Relaxed structures from a DFT study of OH adsorbed on Mo(110) precovered with 4.5 N(CH3)2 per nm²

They can include metastable forms and reference structures, such as a clean host or a free molecule. Learned potentials proposed many of the starting structures, and made any amorphous part.

A slab (C10H31Mo64N5O), relaxed in rev-vdW-DF2 with the first 32 atoms held:
111
Lattice="10.9074 0 0 -3.6358 10.2836 0 0 0 22.5" pbc="T T F"
Mo 0 0 6
Mo 2.727 0 6
Mo 5.454 0 6
Mo 8.181 0 6
Mo -0.909 2.571 6
Mo 1.818 2.571 6
Mo 4.545 2.571 6
Mo 7.272 2.571 6
Mo -1.818 5.142 6
Mo 0.909 5.142 6
Mo 3.636 5.142 6
Mo 6.363 5.142 6
Mo -2.727 7.713 6
Mo 0 7.713 6
Mo 2.727 7.713 6
Mo 5.454 7.713 6
Mo 0.909 1.285 8.226
Mo 3.636 1.285 8.226
Mo 6.363 1.285 8.226
Mo 9.089 1.285 8.226
Mo 0 3.856 8.226
Mo 2.727 3.856 8.226
Mo 5.454 3.856 8.226
Mo 8.181 3.856 8.226
Mo -0.909 6.427 8.226
Mo 1.818 6.427 8.226
Mo 4.545 6.427 8.226
Mo 7.272 6.427 8.226
Mo -1.818 8.998 8.226
Mo 0.909 8.998 8.226
Mo 3.636 8.998 8.226
Mo 6.363 8.998 8.226
Mo 2.713 0.005 10.449
Mo -0.895 2.562 10.444
Mo 3.61 5.152 10.428
Mo 0.023 7.702 10.448
Mo 2.747 7.701 10.438
Mo 7.267 10.269 10.439
Mo 5.458 0.013 10.504
Mo 8.17 0.008 10.459
Mo 1.829 2.535 10.466
Mo 4.569 2.566 10.475
Mo 7.262 2.576 10.457
Mo 0.874 5.166 10.464
Mo 6.341 5.178 10.468
Mo 9.055 5.179 10.486
Mo -2.696 7.671 10.503
Mo 5.452 7.698 10.49
Mo 9.147 1.294 12.537
Mo 0.006 3.83 12.534
Mo 2.658 3.928 12.522
Mo 8.148 3.878 12.529
Mo -1.82 8.959 12.545
Mo 0.895 8.98 12.538
Mo 6.402 9 12.537
Mo 5.376 3.847 12.567
Mo 0.951 1.345 12.697
Mo 6.408 1.26 12.713
Mo 1.812 6.385 12.674
Mo 4.512 6.492 12.672
Mo 3.665 9.1 12.701
Mo 3.585 1.189 12.767
Mo -0.946 6.414 12.919
Mo 7.201 6.384 12.924
O 5.061 2.25 14.049
N 7.147 0.206 14.532
N 2.22 1.253 14.505
H 8.915 3.788 14.472
N 0.651 6.473 14.508
H 9.279 0.712 14.557
N 8.563 5.943 14.586
N 5.591 6.563 14.553
H 0.602 8.586 14.733
H 2.59 3.336 14.815
H 5.906 8.665 14.79
H -1.575 9.436 14.813
H 0.56 4.395 14.942
H 5.122 2.182 15.02
H 5.416 4.495 15.012
C 8.351 0.72 15.193
C 8.542 4.595 15.17
H 1.524 10.196 15.215
C 0.876 7.675 15.305
C 5.449 7.805 15.321
C 2.071 0.096 15.389
C 2.36 2.413 15.383
C 0.824 5.348 15.43
H -2.626 7.887 15.381
C 5.265 5.477 15.488
H 4.385 8.049 15.506
C 6.162 0.111 15.612
H 8.191 1.74 15.592
H 7.549 4.324 15.561
H 1.933 7.746 15.614
C 8.476 6.867 15.727
H 1.875 5.272 15.775
H 4.205 5.539 15.806
H 8.649 0.075 16.047
H 1.128 0.154 15.971
H 1.435 2.602 15.962
H 9.265 4.505 16.004
H 2.915 0.019 16.108
H 3.182 2.26 16.118
H 6.13 1.054 16.208
H 0.247 7.703 16.219
H 0.192 5.474 16.332
H -1.5 6.852 16.318
H 5.958 7.738 16.303
H 2.795 9.602 16.337
H 5.889 5.522 16.404
H 7.663 6.568 16.411

A slab (C10H31Mo64N5O), relaxed in rev-vdW-DF2 with the first 32 atoms held:
111
Lattice="10.9074 0 0 -3.6358 10.2836 0 0 0 22.5" pbc="T T F"
Mo 0 0 6
Mo 2.727 0 6
Mo 5.454 0 6
Mo 8.181 0 6
Mo -0.909 2.571 6
Mo 1.818 2.571 6
Mo 4.545 2.571 6
Mo 7.272 2.571 6
Mo -1.818 5.142 6
Mo 0.909 5.142 6
Mo 3.636 5.142 6
Mo 6.363 5.142 6
Mo -2.727 7.713 6
Mo 0 7.713 6
Mo 2.727 7.713 6
Mo 5.454 7.713 6
Mo 0.909 1.285 8.226
Mo 3.636 1.285 8.226
Mo 6.363 1.285 8.226
Mo 9.089 1.285 8.226
Mo 0 3.856 8.226
Mo 2.727 3.856 8.226
Mo 5.454 3.856 8.226
Mo 8.181 3.856 8.226
Mo -0.909 6.427 8.226
Mo 1.818 6.427 8.226
Mo 4.545 6.427 8.226
Mo 7.272 6.427 8.226
Mo -1.818 8.998 8.226
Mo 0.909 8.998 8.226
Mo 3.636 8.998 8.226
Mo 6.363 8.998 8.226
Mo 2.709 0.004 10.425
Mo -0.883 2.558 10.445
Mo 1.844 2.55 10.434
Mo 6.358 5.134 10.442
Mo 5.467 7.704 10.44
Mo 8.184 7.692 10.445
Mo 5.431 0.032 10.486
Mo 8.152 0.037 10.491
Mo 10.874 0.024 10.467
Mo 7.302 2.534 10.498
Mo 4.539 2.56 10.49
Mo 0.927 5.137 10.478
Mo 9.086 5.148 10.463
Mo 3.611 5.158 10.476
Mo 0.029 7.702 10.466
Mo 2.71 7.72 10.464
Mo 0.018 3.82 12.529
Mo 8.184 3.785 12.546
Mo 5.496 3.857 12.539
Mo 4.607 6.439 12.544
Mo -1.807 9.023 12.523
Mo 3.632 9.027 12.507
Mo 6.403 8.959 12.531
Mo -0.962 6.316 12.64
Mo 0.823 8.987 12.608
Mo 0.915 1.228 12.661
Mo 3.62 1.365 12.679
Mo 2.74 3.977 12.709
Mo 7.302 6.492 12.694
Mo 1.81 6.445 12.776
Mo 6.298 1.269 12.922
Mo 9.062 1.281 12.919
O 1.316 7.864 14.357
N -0.251 1.275 14.497
N 2.561 5.325 14.521
N -2.249 6.378 14.459
H 4.352 8.929 14.458
N 7.653 0.805 14.574
N 4.706 1.548 14.556
H 4.679 5.888 14.564
H 5.13 3.663 14.699
H 8.534 4.266 14.743
H -0.24 3.38 14.757
H 0.482 7.615 14.802
H -1.918 8.459 14.815
H 6.895 9.466 14.888
C 3.941 9.733 15.141
H 0.563 5.051 15.177
C 3.736 5.908 15.179
H 0.768 9.812 15.164
C 0 2.457 15.318
C 4.631 2.834 15.254
C 8.509 5.207 15.328
C 10.799 0.128 15.396
H 7.46 2.754 15.384
H 3.583 3.134 15.44
C -2.12 7.52 15.366
H 3.525 6.938 15.518
H 2.923 9.464 15.461
C 4.328 0.544 15.566
H 1.059 2.496 15.633
C 1.56 5.231 15.595
C 7.595 1.721 15.722
H 0.935 0.029 15.754
H 3.282 0.709 15.894
H 7.557 5.242 15.894
H 7.871 7.678 15.97
H 4.614 9.625 16.014
H -1.566 5.132 16.06
H 4.034 5.315 16.07
H -1.281 7.364 16.081
H -0.631 2.486 16.23
H 5.153 2.796 16.232
H 1.525 6.176 16.171
H 10.152 0.24 16.289
H 8.515 1.651 16.327
H 1.817 4.424 16.309
H 6.758 1.458 16.39
H 4.966 0.613 16.471

A slab (C10H31Mo64N5O), relaxed in rev-vdW-DF2 with the first 32 atoms held:
111
Lattice="10.9074 0 0 -3.6358 10.2836 0 0 0 22.5" pbc="T T F"
Mo 0 0 6
Mo 2.727 0 6
Mo 5.454 0 6
Mo 8.181 0 6
Mo -0.909 2.571 6
Mo 1.818 2.571 6
Mo 4.545 2.571 6
Mo 7.272 2.571 6
Mo -1.818 5.142 6
Mo 0.909 5.142 6
Mo 3.636 5.142 6
Mo 6.363 5.142 6
Mo -2.727 7.713 6
Mo 0 7.713 6
Mo 2.727 7.713 6
Mo 5.454 7.713 6
Mo 0.909 1.285 8.226
Mo 3.636 1.285 8.226
Mo 6.363 1.285 8.226
Mo 9.089 1.285 8.226
Mo 0 3.856 8.226
Mo 2.727 3.856 8.226
Mo 5.454 3.856 8.226
Mo 8.181 3.856 8.226
Mo -0.909 6.427 8.226
Mo 1.818 6.427 8.226
Mo 4.545 6.427 8.226
Mo 7.272 6.427 8.226
Mo -1.818 8.998 8.226
Mo 0.909 8.998 8.226
Mo 3.636 8.998 8.226
Mo 6.363 8.998 8.226
Mo 2.704 0.011 10.443
Mo 5.44 0.01 10.427
Mo 1.817 2.574 10.442
Mo 6.361 5.148 10.444
Mo 2.73 7.699 10.436
Mo 8.164 0.015 10.45
Mo 10.876 0.04 10.464
Mo -0.884 2.553 10.48
Mo 4.544 2.575 10.472
Mo 7.29 2.556 10.5
Mo 3.631 5.133 10.454
Mo 0.897 5.159 10.492
Mo 9.067 5.151 10.468
Mo -2.707 7.687 10.504
Mo 0.01 7.696 10.461
Mo 5.47 7.699 10.459
Mo 3.616 1.275 12.545
Mo 0.024 3.86 12.544
Mo 8.146 3.886 12.544
Mo -1.841 9.041 12.541
Mo 0.88 9.01 12.534
Mo 3.558 9.043 12.509
Mo 4.528 6.494 12.579
Mo 6.304 9.024 12.597
Mo 0.899 1.245 12.687
Mo 6.38 1.291 12.684
Mo 5.412 3.784 12.663
Mo 2.764 3.91 12.683
Mo 1.875 6.425 12.68
Mo 7.353 6.427 12.729
Mo 9.1 1.213 12.904
Mo -0.853 6.431 12.891
O 5.931 7.341 14.056
N 7.534 1.013 14.524
N -0.251 1.412 14.532
N 4.08 3.694 14.469
N 0.74 6.768 14.503
N 8.603 6.384 14.553
H 0.447 8.942 14.58
H 3.992 9.115 14.608
H 4.07 1.523 14.651
H -0.339 3.551 14.672
H 8.583 4.275 14.782
H 4.082 5.755 15.003
H 5.988 7.25 15.027
H -2.126 8.464 14.955
H 7.077 2.994 15.11
H 1.239 4.811 15.14
H 6.943 9.653 15.073
C 3.93 2.459 15.249
C 0.836 8.069 15.174
C 3.857 10.023 15.247
C -0.094 2.653 15.282
C 8.427 5.193 15.377
C -0.069 0.339 15.517
C 4.225 4.765 15.468
C -2.352 7.515 15.472
H 1.871 8.263 15.492
C 7.351 2.035 15.565
C 1.016 5.793 15.569
H 2.942 2.41 15.744
H 0.934 2.759 15.673
H 7.409 5.156 15.818
H 2.897 9.92 15.785
H 0.981 0.29 15.871
H 5.224 4.72 15.948
H 4.703 2.385 16.038
H 7.564 7.624 15.968
H 4.672 9.947 15.993
H -0.786 2.708 16.148
H 0.197 8.11 16.078
H 8.261 2.156 16.181
H -1.754 5.151 16.213
H 1.892 6.115 16.161
H 6.538 1.739 16.255
H 3.471 4.664 16.272
H 0.166 5.709 16.274
H -1.626 7.381 16.294
H 10.198 0.512 16.406

A slab (C10H31Mo64N5O), relaxed in rev-vdW-DF2 with the first 32 atoms held:
111
Lattice="10.9074 0 0 -3.6358 10.2836 0 0 0 22.5" pbc="T T F"
Mo 0 0 6
Mo 2.727 0 6
Mo 5.454 0 6
Mo 8.181 0 6
Mo -0.909 2.571 6
Mo 1.818 2.571 6
Mo 4.545 2.571 6
Mo 7.272 2.571 6
Mo -1.818 5.142 6
Mo 0.909 5.142 6
Mo 3.636 5.142 6
Mo 6.363 5.142 6
Mo -2.727 7.713 6
Mo 0 7.713 6
Mo 2.727 7.713 6
Mo 5.454 7.713 6
Mo 0.909 1.285 8.226
Mo 3.636 1.285 8.226
Mo 6.363 1.285 8.226
Mo 9.089 1.285 8.226
Mo 0 3.856 8.226
Mo 2.727 3.856 8.226
Mo 5.454 3.856 8.226
Mo 8.181 3.856 8.226
Mo -0.909 6.427 8.226
Mo 1.818 6.427 8.226
Mo 4.545 6.427 8.226
Mo 7.272 6.427 8.226
Mo -1.818 8.998 8.226
Mo 0.909 8.998 8.226
Mo 3.636 8.998 8.226
Mo 6.363 8.998 8.226
Mo 2.704 0.015 10.442
Mo 1.774 2.586 10.448
Mo 6.359 5.155 10.45
Mo 2.722 7.715 10.442
Mo -3.619 10.268 10.441
Mo -0.882 2.559 10.457
Mo 4.561 2.574 10.481
Mo 7.265 2.575 10.456
Mo -1.768 5.125 10.508
Mo 3.654 5.136 10.465
Mo 0.871 5.153 10.467
Mo -2.718 7.714 10.497
Mo -0.029 7.727 10.479
Mo 5.44 7.732 10.455
Mo 1.835 10.269 10.452
Mo 4.545 10.269 10.472
Mo 3.599 1.279 12.512
Mo 9.109 1.317 12.517
Mo 8.189 3.884 12.543
Mo 7.265 6.403 12.54
Mo 1.732 6.501 12.54
Mo 2.667 3.901 12.587
Mo 4.489 6.355 12.564
Mo 0.946 9.019 12.553
Mo 0.959 1.287 12.681
Mo 6.434 1.297 12.67
Mo 5.483 3.741 12.73
Mo -1.923 9.013 12.663
Mo 3.629 8.975 12.687
Mo 6.278 8.954 12.71
Mo 0.098 3.874 12.938
Mo -0.899 6.503 12.935
O 4.128 4.704 14.072
N 0.436 2.284 14.533
N 5.93 2.409 14.491
N -1.487 8.023 14.535
N 4.811 8.779 14.53
N -0.081 5.324 14.601
H 2.009 5.979 14.559
H 4.009 1.485 14.737
H 9.301 1.659 14.653
H 5.364 6.729 14.755
H 7.835 3.259 14.865
H 7.542 7.102 14.919
H 0.494 8.793 14.858
H 7.755 0.455 14.976
H 4.212 4.643 15.044
H 2.356 2.975 15.085
C 10.238 1.66 15.253
C 4.848 1.903 15.33
H 8.873 4.916 15.307
C 1.159 5.766 15.253
C 4.912 7.555 15.336
C 6.926 2.959 15.412
C -2.667 7.819 15.388
C -0.487 8.697 15.373
H 10.483 0.62 15.532
C 1.511 2.425 15.52
C 4.315 9.785 15.485
H 7.692 8.767 15.557
C -1.021 5.058 15.7
H 3.919 7.245 15.721
H -0.825 9.712 15.654
H 1.879 1.435 15.856
H 6.532 3.85 15.946
H 1.563 4.986 15.924
H 0.996 6.674 15.856
H 3.361 9.445 15.936
H 5.209 1.087 15.988
H 4.42 2.692 15.988
H 7.231 2.218 16.181
H 9.968 2.211 16.178
H 5.572 7.718 16.213
H -0.719 4.165 16.274
H -0.3 8.138 16.313
H 5.033 9.944 16.315
H 1.151 2.961 16.422
H -1.039 5.904 16.408
H -2.388 7.411 16.38

A slab (C10H31Mo64N5O), relaxed in rev-vdW-DF2 with the first 32 atoms held:
111
Lattice="10.9074 0 0 -3.6358 10.2836 0 0 0 22.5" pbc="T T F"
Mo 0 0 6
Mo 2.727 0 6
Mo 5.454 0 6
Mo 8.181 0 6
Mo -0.909 2.571 6
Mo 1.818 2.571 6
Mo 4.545 2.571 6
Mo 7.272 2.571 6
Mo -1.818 5.142 6
Mo 0.909 5.142 6
Mo 3.636 5.142 6
Mo 6.363 5.142 6
Mo -2.727 7.713 6
Mo 0 7.713 6
Mo 2.727 7.713 6
Mo 5.454 7.713 6
Mo 0.909 1.285 8.226
Mo 3.636 1.285 8.226
Mo 6.363 1.285 8.226
Mo 9.089 1.285 8.226
Mo 0 3.856 8.226
Mo 2.727 3.856 8.226
Mo 5.454 3.856 8.226
Mo 8.181 3.856 8.226
Mo -0.909 6.427 8.226
Mo 1.818 6.427 8.226
Mo 4.545 6.427 8.226
Mo 7.272 6.427 8.226
Mo -1.818 8.998 8.226
Mo 0.909 8.998 8.226
Mo 3.636 8.998 8.226
Mo 6.363 8.998 8.226
Mo 2.708 0.018 10.439
Mo 1.838 2.559 10.438
Mo 6.367 5.138 10.446
Mo 0.014 7.703 10.448
Mo 2.712 7.719 10.433
Mo 5.432 0.024 10.48
Mo 8.157 0.024 10.476
Mo 10.881 0.032 10.454
Mo -0.892 2.547 10.457
Mo 7.308 2.528 10.51
Mo 4.551 2.559 10.494
Mo 0.916 5.144 10.465
Mo 3.618 5.149 10.468
Mo 9.071 5.149 10.469
Mo 5.479 7.701 10.46
Mo 8.179 7.697 10.493
Mo -0.021 3.821 12.521
Mo 8.161 3.849 12.548
Mo 5.51 3.864 12.547
Mo 4.548 6.417 12.475
Mo -1.81 9.045 12.514
Mo 0.919 8.961 12.546
Mo 3.575 9.009 12.534
Mo 6.292 9.004 12.61
Mo 0.924 1.235 12.678
Mo 3.594 1.386 12.663
Mo 2.742 3.943 12.693
Mo -0.88 6.351 12.66
Mo 1.786 6.438 12.688
Mo 7.366 6.495 12.816
Mo 9.105 1.181 12.932
Mo 6.302 1.256 12.93
O 6.473 7.755 14.358
N 4.677 1.307 14.529
N -0.177 1.43 14.528
N 2.489 5.427 14.497
H 4.628 5.698 14.545
N -2.014 6.5 14.489
N 7.682 0.901 14.6
H -0.339 3.572 14.606
H 3.826 9.009 14.632
H 5.569 7.539 14.655
H -1.742 8.629 14.7
H 1.017 9.466 14.848
H 4.908 3.389 14.91
H 8.624 4.444 14.905
H 0.456 5.329 15.098
C 0.03 2.705 15.205
C 3.717 5.82 15.191
H 7.188 9.683 15.164
H 7.482 2.905 15.254
C -1.815 7.698 15.306
C 4.06 9.886 15.287
C 4.405 0.134 15.369
C 4.477 2.487 15.384
C 8.662 5.408 15.435
C 0.102 0.407 15.547
H 1.095 2.855 15.451
C 1.445 5.508 15.534
H 3.401 2.68 15.568
H 3.645 6.851 15.594
H 3.34 0.095 15.665
C 7.66 1.907 15.673
H 5.036 9.668 15.75
H 1.157 0.471 15.885
H -0.866 7.622 15.872
H 3.927 5.148 16.049
H 7.704 5.553 15.974
H 1.433 6.52 15.986
H -2.649 7.853 16.014
H -0.553 2.784 16.147
H 3.29 9.853 16.078
H 8.605 1.906 16.24
H -1.437 5.342 16.195
H 5.009 0.151 16.298
H 10.379 0.572 16.445
H 6.853 1.687 16.393
H 4.968 2.363 16.369
H 1.633 4.784 16.353

A slab (C10H30Mo64N5), relaxed in rev-vdW-DF2 with the first 32 atoms held:
109
Lattice="10.9074 0 0 -3.6358 10.2836 0 0 0 22.5" pbc="T T F"
Mo 0 0 6
Mo 2.727 0 6
Mo 5.454 0 6
Mo 8.181 0 6
Mo -0.909 2.571 6
Mo 1.818 2.571 6
Mo 4.545 2.571 6
Mo 7.272 2.571 6
Mo -1.818 5.142 6
Mo 0.909 5.142 6
Mo 3.636 5.142 6
Mo 6.363 5.142 6
Mo -2.727 7.713 6
Mo 0 7.713 6
Mo 2.727 7.713 6
Mo 5.454 7.713 6
Mo 0.909 1.285 8.226
Mo 3.636 1.285 8.226
Mo 6.363 1.285 8.226
Mo 9.089 1.285 8.226
Mo 0 3.856 8.226
Mo 2.727 3.856 8.226
Mo 5.454 3.856 8.226
Mo 8.181 3.856 8.226
Mo -0.909 6.427 8.226
Mo 1.818 6.427 8.226
Mo 4.545 6.427 8.226
Mo 7.272 6.427 8.226
Mo -1.818 8.998 8.226
Mo 0.909 8.998 8.226
Mo 3.636 8.998 8.226
Mo 6.363 8.998 8.226
Mo 7.269 2.572 10.45
Mo 3.615 5.155 10.44
Mo 0.02 7.701 10.446
Mo 2.747 7.7 10.436
Mo 7.268 10.275 10.443
Mo 2.721 0.011 10.463
Mo 5.464 0.008 10.474
Mo 8.168 0.01 10.472
Mo -0.891 2.561 10.45
Mo 1.83 2.553 10.46
Mo 4.567 2.565 10.452
Mo 0.876 5.167 10.469
Mo 6.345 5.164 10.489
Mo 9.057 5.175 10.488
Mo -2.695 7.671 10.502
Mo 5.454 7.701 10.492
Mo 0.018 3.836 12.538
Mo 2.73 3.879 12.526
Mo 8.155 3.859 12.547
Mo -1.827 8.946 12.548
Mo 0.897 8.968 12.521
Mo 6.405 8.999 12.548
Mo 9.171 1.286 12.55
Mo 5.453 3.811 12.56
Mo 3.626 1.208 12.682
Mo 0.95 1.35 12.698
Mo 6.324 1.304 12.681
Mo 1.826 6.379 12.666
Mo 4.494 6.523 12.662
Mo 3.658 9.104 12.702
Mo -0.932 6.41 12.915
Mo 7.204 6.388 12.923
N 7.017 0.299 14.49
N 2.31 1.288 14.462
H 8.956 3.816 14.484
N 0.678 6.501 14.503
N 5.572 6.477 14.535
H 9.164 0.7 14.588
N 8.577 5.966 14.581
H 0.626 8.626 14.683
H 2.635 3.385 14.767
H -1.498 9.472 14.791
H 5.465 4.359 14.88
H 5.795 8.572 14.875
H 0.603 4.432 14.983
H 4.983 0.113 15.074
C 8.221 0.746 15.199
C 8.585 4.624 15.181
C 2.463 2.452 15.339
C 0.906 7.724 15.267
C 2.146 0.139 15.358
C 5.273 5.325 15.396
C 0.864 5.397 15.449
C 5.378 7.673 15.371
H -2.65 7.915 15.354
C 5.963 0.315 15.521
H 8.098 1.766 15.607
H 7.603 4.341 15.588
H 1.964 7.812 15.574
H 4.304 7.865 15.563
H 4.211 5.329 15.708
C -2.428 6.904 15.712
H 1.917 5.335 15.79
H 1.198 0.209 15.928
H 8.456 0.07 16.049
H 5.91 1.313 16
H 3.337 2.323 16.01
H 1.562 2.613 15.966
H -1.586 4.555 16.003
H 2.98 0.065 16.087
H 0.277 7.777 16.18
H 5.892 5.331 16.317
H -1.489 6.92 16.291
H 2.536 9.858 16.32
H 0.237 5.539 16.352
H 7.68 6.594 16.406
H 5.883 7.573 16.351
